DFT results

PET-OMat-S (machine-learned potential) predicts that La2AlGaO6 (#148) (remark: without LO-TO splitting) has a highest zone-center phonon of 695 cm-1.
GGA-PBEsol gives Zr4GaN3 (#221) (remark: without LO-TO splitting) a highest zone-center phonon of 425 cm-1.
HSE predicts that InGaPAs (R3m) (-4.5% biaxial strain in the (0001) plane) (remark: without LO-TO splitting) has a highest zone-center phonon of 380 cm-1.
PET-OMAD-S (machine-learned potential) predicts that AgAl3As2Se2 (#115) (remark: without LO-TO splitting) has a highest zone-center phonon of 388 cm-1.
GGA-PBEsol gives Al2PSb (#166) (remark: without LO-TO splitting) a highest zone-center phonon of 308 cm-1.
PET-OMat-S (machine-learned potential) gives Cu4SnGeS6 (#8) (+1% biaxial strain in the (100) plane) (remark: without LO-TO splitting) a highest zone-center phonon of 345 cm-1.
r²SCAN predicts that Cd3Zn3S2Se4 (#156) (+1.6% uniaxial strain along [1-100]) (remark: without LO-TO splitting) has a highest zone-center phonon of 320 cm-1.
GGA-PBEsol predicts that Li2In2Se3Te (#5) (remark: without LO-TO splitting) has a highest zone-center phonon of 346 cm-1.
HSE03 predicts that Cu2AgZn (#123) (on the lattice of Pd2AgZn) (remark: without LO-TO splitting) has a highest zone-center phonon of 160 cm-1.
r²SCAN gives Y2ScAg3O6 (#12) (remark: without LO-TO splitting) a highest zone-center phonon of 620 cm-1.
HSE06+D3 gives trigonal selenium (-2.25% biaxial strain in the (10-10) plane, other dimensions held) (remark: without LO-TO splitting) a highest zone-center phonon of 264 cm-1. When unstrained Se (trigonal, P3121) is measured, the highest zone-centre phonon is 237 cm⁻¹ (A1 mode, Raman scattering).
GGA-PBEsol gives CaInLiS3 (#12) (remark: without LO-TO splitting) a highest zone-center phonon of 427 cm-1.
GGA-PBEsol gives Mg6PdIn2 (P-62m) (remark: without LO-TO splitting) a highest zone-center phonon of 250 cm-1.
r²SCAN gives Na2Pd3Se4 (#69) (remark: without LO-TO splitting) a highest zone-center phonon of 260 cm-1.
GGA-PBEsol gives Ag2InSnSb2 (#160) (-2.25% uniaxial strain along [0001]) (remark: without LO-TO splitting) a highest zone-center phonon of 142 cm-1.
MACE-MPA-0 (machine-learned potential) gives Nb2Mo (#63) (remark: without LO-TO splitting) a highest zone-center phonon of 241 cm-1.
PET-OMat-S (machine-learned potential) predicts that MgNb2B6 (#191) (remark: without LO-TO splitting) has a highest zone-center phonon of 839 cm-1.
EAM (force field) gives D022 tantalum trialuminide (+1.5% shear strain between [100] and [001]) (remark: without LO-TO splitting) a highest zone-center phonon of 278 cm-1.
PET-OMAD-S (machine-learned potential) gives ScAl2N3 (Imm2) (remark: without LO-TO splitting) a highest zone-center phonon of 674 cm-1.
PBEsol0 predicts that InMnGaF6 (#149) (+3% biaxial strain in the (0001) plane, other dimensions held) (remark: without LO-TO splitting) has a highest zone-center phonon of 508 cm-1.
r²SCAN predicts that γ′-TiCo3 (remark: doubtful; without LO-TO splitting) has a highest zone-center phonon of 301 cm-1.
HSE gives V2MoFe (Fm-3m) (remark: without LO-TO splitting) a highest zone-center phonon of 289 cm-1.
GGA-PBEsol gives antiperovskite Sc3InN (Pm-3m) (remark: without LO-TO splitting) a highest zone-center phonon of 489 cm-1.
DFT-LDA predicts that 1T-tin(IV) selenide (+3.38% shear strain between [11-20] and [0001]) (remark: without LO-TO splitting) has a highest zone-center phonon of 242 cm-1.